DFT results

Within r²SCAN+SOC, Cd_Ta in PdTa (P4/nmm) (substituted fraction x = 1/16) (remark: doubtful: it includes the strain energy of another functional's geometry) is found to have a ΔE_sub of 0.9 eV. Li_Cd in BaCd₄Pt₂ (P4₂/mnm) (substituted fraction x = 1/16) was studied in r²SCAN+D3(BJ), where its ΔE_sub equals -0.1 eV. Neutral La_Ca in CaLa₂NSb (P4/mmm) (calculated in a cell of 40 atoms) was studied in HSE12, where its average DOS within approximately ±0.4 eV of the Fermi level equals 0.446 states/eV per atom. Neutral I_Ru in ruthenium(III) iodide (P6₃/mcm) (calculated in a cell of 24 atoms) was studied in GAM, where its average DOS within approximately ±0.4 eV of the Fermi level equals 0.788 states/eV per atom. Cu substituting for Ge in hexagonal Mn3Ge (P63/mmc) (1 in 6) was studied in HSE06 hybrid DFT, where its ΔE_sub equals 0.2 eV. Neutral V_Na in Na₄O₅Tc (I4) (30-atom host supercell, chemical potentials taken from the elemental phases) was studied in AM05 (remark: doubtful: it includes the strain energy of another functional's geometry), where its E_f equals 1.4 eV. Within BEEF-vdW, As₂Mg₂Sr(101̄1) (P3̄m1) (16.9 Å thin film) is found to have a surface formation energy of 0.5 J m⁻². Within HSE06 hybrid DFT, Ta substituting for Ag in Ti2Ag (I4/mmm) (1 in 9) is found to have an average DOS within approximately ±0.4 eV of the Fermi level of 0.441 states/eV per atom.